Computed values

Task: estimate the optB88-vdW result for HfCu3Se2S2 (Cmm2) (remark: doubtful: it includes the strain energy of another functional's geometry).
Answer: E_mix (ref. HfCu3S4 and HfCu3Se4, both P-43m) -5.806 meV atom⁻¹